Simulation summary

| Formula | Space group | System | Theory | Result |
|---|---|---|---|---|
| hexagonal Kr | P6_3/mmc | - | LDA | volume 37.8 Å^3/atom |
| SnPt2S2Se4 | P3m1 | +0.75% uniaxial strain along [0001] | r2SCAN+D3(BJ) | volume 22.0 Å^3/atom |
| tetragonal Sc2CoSn | P4/mmm | - | MACE-MPA-0 (machine-learned potential) | bulk modulus 83 GPa |
| MnCo3Al2 | P-3m1 | +3% uniaxial strain along [0001] | PBEsol+SOC | net spin moment 0.69 Bohr magnetons per atom |
| rhombohedral CsRb2Ag3As2 | R-3m | under biaxial strain of -4.5% in the (0001) plane | BLYP | computed lowest direct band-gap energy E_dir 1.242 eV |
| triclinic C8H12N4 | P-1 | at p = 1 GPa | r2SCAN-L | computed lowest direct band-gap energy E_dir 3.160 eV |
| TiTa2Mo | F-43m | - | r2SCAN | polycrystalline longitudinal sound velocity 4.542 km/s; transverse wave speed cT in a polycrystalline solid 1.960 km/s; θD from the mean sound velocity 256.3 K |
| rhombohedral KZnN3O6 | R3 | - | CAM-B3LYP | volume 12.4 Å^3/atom |
| cubic Ca2Rh | Fm-3m | - | HSE06 | computed energy gap 0.00 eV |
| hexagonal SrCoSb | P6_3/mmc | - | SevenNet-0 (machine-learned potential) | lowest zone-center optical phonon frequency (negative if imaginary) 53.24 1/cm |
| ferroelectric orthorhombic ZrO2 | - | under biaxial strain of -3% in the (010) plane | r2SCAN | E(ε) − E(0) 26.67 meV atom⁻¹; avg. in-plane stress (+ = tension) -12.29 GPa |
| Ti5Rh3 | Im-3m | - | HSE06 | Poisson's ratio (Voigt–Reuss–Hill average) 0.420; polycrystalline longitudinal sound velocity 5.472 km/s; transverse wave speed cT in a polycrystalline solid 2.027 km/s; θD from the mean sound velocity 279.2 K |